* tetragonal TaFePb$_2$O$_6$ [I4/m]: GGA-PBEsol (remark: not the ground state) E$_f$ -1.8 eV/atom
* hexagonal Cu$_2$Hf [P6/mmm]: LDA (remark: doubtful: it includes the strain energy of another functional's geometry) E$_f$ -0.2 eV/atom
* tetragonal Mo$_4$Ti$_3$HfN$_4$ [I4mm]: MACE-MPA-0 (machine-learned potential) E$_f$ -1.1 eV/atom
* tetragonal Cu$_4$PdMg$_5$ [P4/mmm]: r2SCAN+SOC (remark: doubtful: it includes the strain energy of another functional's geometry) E$_f$ -0.2 eV/atom
* monoclinic LuY$_2$La$_2$P$_5$ [C2/m]: GGA-PBEsol E$_f$ -1.6 eV/atom
* triclinic Ga$_2$Ag$_2$TeSe$_3$ [P1]: GGA-PBEsol E$_f$ -0.3 eV/atom
* monoclinic W$_3$TaSSe$_7$ [Cm]: r²SCAN (remark: doubtful: it includes the strain energy of another functional's geometry) E$_f$ -0.7 eV/atom
* monoclinic TiZr$_3$Hf$_4$O$_4$ [Cm]: MACE-MPA-0 (machine-learned potential) E$_f$ -1.8 eV/atom
* tetragonal Co$_2$ScBSi [I4mm]: rev-vdW-DF2 (remark: doubtful: it includes the strain energy of another functional's geometry) E$_f$ -0.7 eV/atom
* rhombohedral Ti$_2$ZrAl$_4$O$_{12}$ [R-3]: r²SCAN E$_f$ -3.4 eV/atom
* monoclinic Mo$_8$Ti [C2/m]: GGA-PBEsol E$_f$ -0.1 eV/atom
* monoclinic In$_9$Rh$_2$ [P2$_1$/c]: HSE (remark: doubtful: it includes the strain energy of another functional's geometry) E$_f$ -0.3 eV/atom
* Sc5Ag4Zn [P4/mmm]: r2SCAN+D3(BJ) (remark: doubtful: it includes the strain energy of another functional's geometry) E$_f$ -0.3 eV/atom
* tetragonal Ga$_2$CuAgSe$_4$ [I-4]: BLYP (remark: doubtful: it includes the strain energy of another functional's geometry) E$_f$ -0.5 eV/atom
* monoclinic ZnMgSiO$_4$ [P2/m]: GGA-PBEsol E$_f$ -2.4 eV/atom
* rhombohedral Y$_2$CI$_2$ [R-3m]: LDA (remark: doubtful: it includes the strain energy of another functional's geometry) E$_f$ -1.3 eV/atom